Simulation summary

Q: What does r²SCAN give for Mg2RuGa3 [R-3m] (-3% biaxial strain in the (0001) plane)?
A: The unit-cell parameter a is 5.078 Å, the lattice constant c is 12.63 Å, the calculated density is 6.337 g/cc, the nearest-neighbor distance averaged over all atoms is 2.676 Å, the shortest bond length from Ga to its first coordination sphere is 2.539 Å and the distance from gallium to the furthest atom in its first coordination sphere is 3.036 Å.

Task: estimate the r²SCAN result for CaTlInBr4 [Cm].
Answer: unit-cell parameter a 14.07 Å, cell parameter along the b axis 4.273 Å, lattice constant c 9.262 Å, calculated density 4.558 g/cc, nearest-neighbor distance averaged over all atoms 2.976 Å and conventional-cell β 117.4 °

Q: What does HSE give for Y2C3N6 [C2/m] (-3% biaxial strain in the (001) plane)?
A: The unit-cell parameter a is 13.87 Å, the cell parameter along the b axis is 3.678 Å, the lattice constant c is 5.250 Å, the calculated density is 3.708 g/cc, the nearest-neighbor distance averaged over all atoms is 1.418 Å and the shortest bond length from C to its first coordination sphere is 1.198 Å.

Q: What does r²SCAN give for CrRh4CuGa2 [P4/mmm] (at 7.5 GPa)?
A: The unit-cell parameter a is 4.159 Å, the lattice constant c is 5.942 Å, the calculated density is 10.77 g/cc, the nearest-neighbor distance averaged over all atoms is 2.555 Å, the shortest bond length from Cu to its first coordination sphere is 2.557 Å and the distance from copper to the furthest atom in its first coordination sphere is 2.557 Å.